I-42d AgGaS2(101) on I-42d MgGeP2(101), fit 2 by r2SCAN+rVV10 => shortest interatomic distance across the interface 2.10 Å
orthorhombic Ba2ZnAs2(110) deposited on tetragonal MgF2(110) by r2SCAN+rVV10 with HSE06 band edges => valence band discontinuity ΔEv (positive if higher in the film) 8.09 eV, conduction band discontinuity ΔEc (positive if higher in the film) -0.43 eV
Ir(001)/NaTaO3(001) (orthorhombic perovskite type) by r2SCAN+rVV10 (remark: this method failed a lab check: a work of adhesion's change between two substrates) => interface separation energy 1.61 J/m^2, adhesion work (no more than twice the surface energy of the metal) 1.61 J/m^2, wetting angle θ 123 deg
cubic Ca(100) on tetragonal Cu2ZnGeSe4(001) by r2SCAN+rVV10 (remark: this method failed a lab check: work of separation) => work of separation per unit area 3.48 J/m^2
Zr5Si3 on top of ZnO(0001) by r2SCAN meta-GGA => interface energy per unit area -3.15 J/m^2
tetragonal CoGa3(100) on pyrite-type PdSb2(110) by r2SCAN+rVV10 => work of separation per unit area 2.04 J/m^2, shortest interatomic distance across the interface 2.43 Å, junction contact potential 0.06 eV
CrB on top of In2AsP(001) by r2SCAN meta-GGA => interface energy per unit area 1.79 J/m^2
LaIr5 on top of InAlAs2(110) by r2SCAN with HSE06 band edges (remark: this method failed its lab check) => n-type Schottky barrier 0.39 eV, p-type Schottky barrier 0.97 eV
ScSb on top of ZnTe(110) by r2SCAN meta-GGA => interface energy per unit area -0.25 J/m^2
amorphous Ga0.6Nb0.4O1.9 on top of 4H-SiC by dielectric-dependent PBE0 (remark: a learned potential made the glass) => calculated forbidden gap width of the dielectric 5.676 eV
Zn on top of InP(110) by r2SCAN with HSE06 band edges (remark: this method failed a lab check: a barrier's change between two contacts on one III–V crystal; this method failed a lab check: a barrier's change between two nitrides or other such compounds on Si or Ge) => n-type Schottky barrier 0.33 eV, p-type Schottky barrier 1.01 eV
amorphous Ta0.9Nb0.1O2.5 on GaN by dielectric-dependent PBE0 (remark: a learned potential made the glass) => calculated forbidden gap width of the dielectric 5.450 eV
P63/mmc C(0001) on Pm-3m LaAlO3(110) by r2SCAN+rVV10 with HSE06 band edges (remark: this method failed a lab check: a barrier's change between two metals on one substrate) => n-type Schottky barrier 2.13 eV, p-type Schottky barrier 2.74 eV
amorphous Sc0.8Ba0.2O1.4 on 4H-SiC by dielectric-dependent PBE0 (remark: a learned potential made the glass) => calculated forbidden gap width of the dielectric 5.605 eV
VGe2 on top of 4H-SiC(000-1) by r2SCAN with HSE06 band edges (remark: this method failed its lab check) => n-type Schottky barrier 1.95 eV, p-type Schottky barrier 1.19 eV
tetragonal InGaSb2(100) [zincblende (110)] deposited on wurtz-stannite AgCd2GaS4(100) by r2SCAN+rVV10 with HSE06 band edges => valence band discontinuity ΔEv (positive if higher in the film) 1.46 eV, conduction band discontinuity ΔEc (positive if higher in the film) -0.66 eV